Simulation summary

- rhombohedral Zn7S4Se3 in #160: mBJ theoretical minimum direct band gap 2.991 eV